DFT results

compound	space group	case	theory	remark	result
shorted capacitor of wurtzite Al0.67Sc0.33N (0001) on Ti-ended TiN(111) and under W(110)	-	8 cation planes thick, ordered alloy with zigzag chains of the rarer cation, rock-salt TiN and bcc W strained to fit the film, abrupt single-domain model, polarized toward the top interface, planes counted from the interface that the polarization points away from	r2SCAN+rVV10	not checked against measurements; the bottom electrode is strained by up to 5.6%	local density of states at the Fermi energy in cation plane 7 0.010 per eV per cation; local density of states at the Fermi energy in cation plane 8 0.047 per eV per cation
bare θ-TaN(0001), ending in Ta	-	O atom (bonded to 3 Ta of the surface) of reacted HCOOH (split into CH2O (on Ta) and O (on Ta)), coverage 1.12 per nm²	r2SCAN ΔSCF on r2SCAN+rVV10 geometries	its lab check passed, but had no case like this; the surface is metastable, as it has a lower form; other products may be lower	O 1s core-level binding energy (CLBE, Fermi-level reference, aligned to one measured peak) 530.42 eV
BN	F-43m	Pb on B's site	DFT-r2SCAN	-	unpaired electron count at charge +1 0.0; unpaired electron count at charge 0 1
a free-standing (211) film of 5 cation layers cut from antipolar orthorhombic (Pbca) ZrO2	-	indexed on a 10.1 × 5.3 × 5.1 Å cell, with 3 HF taken up on each face per 91 Å² cell	r2SCAN+rVV10	not checked against measurements	mean bond length of surface oxygen with 4 cation neighbours 2.19 Å; avg. Bader charge of surface O (CN = 4) -1.34 e; mean surface M–(μ_2-OH) distance 2.20 Å; avg. OH Bader charge (at the surface, bound to 2 cations) -0.69 e
amorphous SiO2 with one OH group to six Si (modelled as Si36O75H6)	-	reaction Si-OH + CH3OH → Si-OCH3 + H2O of one molecule with one Si-OH bond, at one 1.61 Å bond picked for a low transition state, with the attacked Si bonded to 4 O, and the leaving O to 1 H and 1 Si at an angle of 120° to the bond	PBE0-D3(BJ) on r2SCAN+rVV10 geometries	the same calculation in r2SCAN+rVV10 missed its lab check on reaction energies; the glass is a bond-switching model	energy of reaction (referenced to the free gas and pristine glass, with the byproduct desorbed to the gas phase, negative when favorable) -0.08 eV
W(110), with half a layer of O in threefold hollows (2×1)	-	surface W atom (bonded to O and 10 W, and to Cl of the adsorbate; 1.1 Å below the adsorbate-free surface's top heavy atom; one of 4 alike) beside the adsorbed product of the step TiCl4 → TiCl3* + Cl*, coverage 0.88 per nm²	r2SCAN ΔSCF on r2SCAN+rVV10 geometries	its lab check passed, but had no case like this; the product may have lower forms	W 4f7/2 core-level binding energy (CLBE, Fermi-level reference, aligned to one measured peak) 31.53 eV; W 4f7/2 core-level shift with respect to the substrate line 0.14 eV; initial-state contribution to the W 4f7/2 core-level shift relative to the substrate peak 0.32 eV; W 4f7/2 core-level shift from the substrate line (final-state part only) -0.18 eV
α-cristobalite SiO2(101) with a single-silanol density of 4.9 nm⁻²	-	band of the bend of OH bonded to Hf and Si (one mode per cell) at the reacting site before the step O-HfCl3* + O → O-HfOCl2* + Cl (earlier: HfCl4 binds at O-H and loses Cl as HCl), 1.6 nm² cell	DFT-PBEsol	such values missed their lab check in r2SCAN+rVV10	harmonic vibrational wavenumber ν̃ 1152 cm^-1
LaF3(0001)	-	ligand transfer F* + Al(NMe2)3 → NMe2* + AlF(NMe2)2, which hands NMe2 to a top La atom (originally bonded to 9 F), 1.33 nm² cell	ωB97M-V//r2SCAN+rVV10	not checked against measurements	ΔE_ads before reaction (negative if bound) -2.22 eV; ΔE (separated reactants → separated products) 0.65 eV; reaction energy to the adsorbed products, referenced to the separated reactants, excluding desorption -0.34 eV; energy change on desorption of the gaseous product 1.00 eV